Computed values

O₈Ru₄Ti (space group C2/m, monoclinic) | r²SCAN | crystal density 6.426 g cm⁻³ | average nearest-neighbor distance 1.943 Å | cell length a 12.74 Å | unit cell dimension b 2.808 Å | lattice parameter c 10.46 Å | lattice angle β of the conventional cell 126.8 °
ordered SnS₀.₅Te₁.₅ (space group P3̄m1, trigonal) | r2SCAN+rVV10 | crystal density 6.102 g cm⁻³ | average nearest-neighbor distance 2.901 Å | cell length a 4.008 Å | lattice parameter c 25.52 Å | average Sn-site bond length (6 nearest neighbors) 3.029 Å
Zr2Au3In2 (space group R-3m) | r²SCAN | crystal density 11.02 g cm⁻³ | average nearest-neighbor distance 2.855 Å | cell length a 4.592 Å | lattice parameter c 24.83 Å | average first-shell bond length around the Au site 3.096 Å
AgKMgS₂ (space group P2/c, monoclinic) | r²SCAN | crystal density 3.071 g cm⁻³ | average nearest-neighbor distance 2.564 Å | cell length a 7.182 Å | unit cell dimension b 5.925 Å | lattice parameter c 6.268 Å | lattice angle β of the conventional cell 107.4 °
AgZn4Al2 (space group C2/m) | GGA-PBEsol | crystal density 6.406 g cm⁻³ | average nearest-neighbor distance 2.601 Å | cell length a 8.226 Å | unit cell dimension b 6.594 Å | lattice parameter c 5.044 Å | lattice angle β of the conventional cell 126.7 °
NaGeSb (space group P3m1) | r²SCAN | crystal density 4.338 g cm⁻³ | average nearest-neighbor distance 2.849 Å | cell length a 4.039 Å | lattice parameter c 5.891 Å | average Na-site bond length (6 nearest neighbors) 3.254 Å
Au₂C₄KRb (space group I4/mmm, tetragonal) | r²SCAN | crystal density 4.711 g cm⁻³ | average nearest-neighbor distance 1.904 Å | cell length a 6.202 Å | lattice parameter c 10.38 Å | avg. distance from K to its 8 NNs 3.162 Å | avg. distance from Rb to its 8 NNs 3.162 Å
TiRuCN (space group I-4m2) | r²SCAN | crystal density 7.425 g cm⁻³ | average nearest-neighbor distance 2.107 Å | cell length a 4.294 Å | lattice parameter c 8.488 Å | average Ru-site bond length (6 nearest neighbors) 2.145 Å
CuRbSe (space group P6₃/mmc, hexagonal) | HSE | crystal density 4.758 g cm⁻³ | average nearest-neighbor distance 2.808 Å | cell length a 4.223 Å | lattice parameter c 10.30 Å | average Rb-site bond length (12 nearest neighbors) 3.547 Å
CdMg₂PbSSe₂Te (space group P1, triclinic) | r²SCAN | crystal density 4.812 g cm⁻³ | average nearest-neighbor distance 2.607 Å | cell length a 6.129 Å | unit cell dimension b 6.179 Å | lattice parameter c 6.306 Å | avg. distance from Cd to its 4 NNs 2.692 Å
FHOZn (space group Cm, monoclinic) | r²SCAN | crystal density 4.166 g cm⁻³ | average nearest-neighbor distance 1.415 Å | avg. distance from Zn to its 6 NNs 2.088 Å
Cu4ZnGe2 (space group P4/mmm) | r²SCAN | crystal density 7.950 g cm⁻³ | average nearest-neighbor distance 2.478 Å | cell length a 4.025 Å | lattice parameter c 5.993 Å | average Cu-site bond length (12 nearest neighbors) 2.717 Å
ordered ScTe₀.₅S₀.₅ (space group R3̄m, rhombohedral) | r²SCAN | crystal density 4.868 g cm⁻³ | average nearest-neighbor distance 2.685 Å | cell length a 3.880 Å | lattice parameter c 19.59 Å | average Sc-site bond length (3 nearest neighbors) 2.585 Å
C₄Ge₃Ti (space group P3m1, trigonal) | r²SCAN | crystal density 5.303 g cm⁻³ | average nearest-neighbor distance 1.989 Å | cell length a 3.252 Å | lattice parameter c 10.73 Å | average Ge-site bond length (4 nearest neighbors) 1.988 Å
SbNO (space group Cc) | r²SCAN | crystal density 4.177 g cm⁻³ | average nearest-neighbor distance 1.937 Å | cell length a 7.788 Å | unit cell dimension b 7.843 Å | lattice parameter c 5.260 Å | lattice angle β of the conventional cell 131.3 °
AsHfNb (space group P4/nmm, tetragonal) | r²SCAN | crystal density 10.66 g cm⁻³ | average nearest-neighbor distance 2.710 Å | cell length a 3.829 Å | lattice parameter c 7.360 Å | average Hf-site bond length (5 nearest neighbors) 2.765 Å